DFT results

compound, space group, system, theory, remark, result
monoclinic ZrO2, P2_1/c, "Zr vacancy, -4 charge state, excluding phonon scattering by free carriers, isotropic average", HSE06 (partly with r²SCAN force constants) + T-matrix and Boltzmann transport, the same calculation in r2SCAN missed its lab check on dopants that give free carriers; the defect's scattering is probably a little low; the change in the bonds probably reaches beyond the atoms calculated; the host's anharmonic force constants fit less well than usual; a lower structure may have been missed; this charge state may not be the stable one, lattice thermal conductivity at 300 K (1e17 defects/cm³) 11.1 W/(m K); lattice thermal conductivity at 300 K (1e18 defects/cm³) 11.0 W/(m K); lattice thermal conductivity at 300 K (1e19 defects/cm³) 10.3 W/(m K); lattice thermal conductivity at 300 K (1e20 defects/cm³) 7.11 W/(m K); lattice thermal conductivity at 300 K (1e21 defects/cm³) 3.19 W/(m K)
zinc-blende GaP, F-43m, "As on P's site, neutral", r²SCAN + T-matrix and Boltzmann transport, this method missed its lab check, lattice thermal conductivity at 300 K (1e17 defects/cm³) 104 W/(m K); lattice thermal conductivity at 300 K (1e18 defects/cm³) 103 W/(m K); lattice thermal conductivity at 300 K (1e19 defects/cm³) 95.9 W/(m K); lattice thermal conductivity at 300 K (1e20 defects/cm³) 66.3 W/(m K); lattice thermal conductivity at 300 K (1e21 defects/cm³) 31.8 W/(m K)
zinc-blende BP, F-43m, "As on B's site, charge +2, no free-carrier scattering, 1e20 defects/cm³", r²SCAN + T-matrix and Boltzmann transport, this method missed its lab check on dopants that give free carriers, lattice thermal conductivity at 300 K (free paths limited by boundaries to 20 nm) 26.7 W/(m K); lattice thermal conductivity at 300 K (free paths limited by boundaries to 100 nm) 58.3 W/(m K); lattice thermal conductivity at 300 K (free paths limited by boundaries to 1000 nm) 96.9 W/(m K)
4H-SiC, P6_3mc, "Au atom occupying a Si lattice site (Au(Si)), 4H polytype, hexagonal silicon site, q = -1, 2 unpaired spins, without phonon-carrier scattering, defect density 1e20 cm⁻³, orientation-averaged", HSE06 (partly with r²SCAN force constants) + T-matrix and Boltzmann transport, "the same calculation in r2SCAN missed its lab check on dopants that give free carriers; the defect's scattering is probably a little low; leaves out scattering by the defect's spin or reorientation; from a small supercell, whose images affect the defect strongly; the force constants are rough", lattice thermal conductivity at 300 K (free paths limited by boundaries to 20 nm) 23.6 W/(m K); lattice thermal conductivity at 300 K (free paths limited by boundaries to 100 nm) 45.6 W/(m K); lattice thermal conductivity at 300 K (free paths limited by boundaries to 1000 nm) 64.6 W/(m K)
β-Ga2O3, -, "Sn atom occupying a Ga lattice site (Sn(Ga)), q = +1 defects on Ga(oct) sites at 1E20/cm³, excl. free-carrier scattering, directional avg.", r²SCAN + T-matrix and Boltzmann transport, this method missed its lab check on dopants that give free carriers; the defect's scattering is probably a little low, lattice thermal conductivity at 300 K (with only the defect's force-constant change) 18.1 W/(m K)
c-Si, -, "substitutional Y atom (Y(Si)), defect charge -1, Y in a relaxed off-site position, scattering by free carriers excluded, 1e20 defects per cm³", HSE06 (partly with r²SCAN force constants) + T-matrix and Boltzmann transport, "the same calculation in r2SCAN missed its lab check on dopants that give free carriers; from a small supercell, whose images affect the defect strongly; rough, as an atom is too loosely held to be harmonic", lattice thermal conductivity at 300 K (free paths limited by boundaries to 20 nm) 11.1 W/(m K); lattice thermal conductivity at 300 K (free paths limited by boundaries to 100 nm) 18.5 W/(m K); lattice thermal conductivity at 300 K (free paths limited by boundaries to 1000 nm) 25.6 W/(m K)
zinc-blende Ge0.5Si0.5, -, "In atom occupying a Ge lattice site (In(Ge)), ordered model, q = -1, n_def = 1×10²⁰ cm⁻³, without phonon-carrier scattering", r²SCAN + T-matrix and Boltzmann transport, "this method missed its lab check on dopants that give free carriers; the real, disordered material conducts heat much less well", lattice thermal conductivity at 300 K (free paths limited by boundaries to 20 nm) 8.18 W/(m K); lattice thermal conductivity at 300 K (free paths limited by boundaries to 100 nm) 17.4 W/(m K); lattice thermal conductivity at 300 K (free paths limited by boundaries to 1000 nm) 33.5 W/(m K)
corundum (Al2O3), -, "Cu atom occupying an Al lattice site (Cu(Al)), charge q = 0, 2S = 2, n_def = 1×10²⁰ cm⁻³, direction-averaged", r²SCAN + T-matrix and Boltzmann transport, this method missed its lab check; leaves out scattering by the defect's spin or reorientation, lattice thermal conductivity at 300 K (with only the defect's mass change) 35.3 W/(m K); lattice thermal conductivity at 300 K (with only the defect's force-constant change) 38.5 W/(m K)
cubic BN, F-43m, "Si atom occupying a N lattice site (Si(N)), 1×10²⁰ cm⁻³ of defects in the -1 charge state, neglecting phonon-carrier scattering", r²SCAN + T-matrix and Boltzmann transport, this method missed its lab check on dopants that give free carriers; the defect's scattering is probably a little low, lattice thermal conductivity at 300 K (with only the defect's force-constant change) 577 W/(m K)
wurtzite GaN, -, "H at an interstitial site (H(i)), q = -1, defect density 1×10²⁰ cm⁻³, without phonon-carrier scattering, orientational average", PBEsol (partly with r²SCAN force constants) + T-matrix and Boltzmann transport, the same calculation in r2SCAN missed its lab check on dopants that give free carriers; the defect's scattering is probably a little low, lattice thermal conductivity at 300 K (free paths limited by boundaries to 20 nm) 17.6 W/(m K); lattice thermal conductivity at 300 K (free paths limited by boundaries to 100 nm) 42.7 W/(m K); lattice thermal conductivity at 300 K (free paths limited by boundaries to 1000 nm) 88.2 W/(m K)
diamond-cubic Ge, Fd-3m, "Bi on Ge's site, charge +1, no free-carrier scattering, 1e20 defects/cm³", PBEsol (partly with r²SCAN force constants) + T-matrix and Boltzmann transport, the same calculation in r2SCAN missed its lab check on dopants that give free carriers; the host's gap nearly or wholly closes in this functional, lattice thermal conductivity at 300 K (free paths limited by boundaries to 20 nm) 5.94 W/(m K); lattice thermal conductivity at 300 K (free paths limited by boundaries to 100 nm) 11.0 W/(m K); lattice thermal conductivity at 300 K (free paths limited by boundaries to 1000 nm) 17.7 W/(m K)
monoclinic HfO2, -, "C atom occupying an O lattice site (C(O)), C relaxed away from the three-coordinate oxygen site, resembling a vacancy–interstitial complex, +4 charge state, 1×10²⁰ defects per cm³, electron–phonon scattering not included, axes a, b, c in order of increasing length", HSE06 (partly with r²SCAN force constants) + T-matrix and Boltzmann transport, the same calculation in r2SCAN missed its lab check on dopants that give free carriers; the defect's scattering is probably a little low; the host's anharmonic force constants fit less well than usual, lattice thermal conductivity at 300 K (along a) 9.18 W/(m K); lattice thermal conductivity at 300 K (along b) 9.59 W/(m K); lattice thermal conductivity at 300 K (perpendicular to a and b) 8.12 W/(m K)
zinc-blende AlSb, -, "Sn atom occupying an Al lattice site (Sn(Al)), 1×10²⁰ cm⁻³ of defects in the +1 charge state, neglecting phonon-carrier scattering", PBEsol (partly with r²SCAN force constants) + T-matrix and Boltzmann transport, the same calculation in r2SCAN missed its lab check on dopants that give free carriers, lattice thermal conductivity at 300 K (with only the defect's mass change) 26.1 W/(m K)
rhombohedral ZnInGaO4, R3m, "La atom occupying a Zn lattice site (La(Zn)), ordered model, q = +1, n_def = 1×10²⁰ cm⁻³, without phonon-carrier scattering", r²SCAN + T-matrix and Boltzmann transport, "this method missed its lab check on dopants that give free carriers; the defect's scattering is probably a little low; the real, disordered material conducts heat much less well", lattice thermal conductivity at 300 K (perpendicular to c) 15.8 W/(m K); lattice thermal conductivity at 300 K (along c) 11.3 W/(m K)
zinc-blende GaAs, -, "C atom occupying a Ga lattice site (C(Ga)), 1×10²⁰ cm⁻³ of defects in the +1 charge state, neglecting phonon-carrier scattering", r²SCAN + T-matrix and Boltzmann transport, this method missed its lab check on dopants that give free carriers; the defect's scattering is probably a little low, lattice thermal conductivity at 300 K (with only the defect's force-constant change) 31.5 W/(m K)
rutile SnO2, P42/mnm, "Ca on Sn's site, charge -2, no free-carrier scattering, averaged over directions", HSE06 (partly with r²SCAN force constants) + T-matrix and Boltzmann transport, the same calculation in r2SCAN missed its lab check on dopants that give free carriers; the defect's scattering is probably a little low, lattice thermal conductivity at 300 K (1e17 defects/cm³) 47.7 W/(m K); lattice thermal conductivity at 300 K (1e18 defects/cm³) 47.6 W/(m K); lattice thermal conductivity at 300 K (1e19 defects/cm³) 46.4 W/(m K); lattice thermal conductivity at 300 K (1e20 defects/cm³) 38.4 W/(m K); lattice thermal conductivity at 300 K (1e21 defects/cm³) 20.1 W/(m K)